DFT results

Q: What does r2SCAN give for Cl-doped Σ11 (113)[1-10] symmetric tilt grain boundary in fcc Au (Au substitutional site, 1.4 Å off the boundary plane, 1 solute/0.71 nm²) (remark: this method missed its lab check)?
A: The energy of the segregated solute minus that of the solute on a substitutional site in bulk Au is -0.36 eV.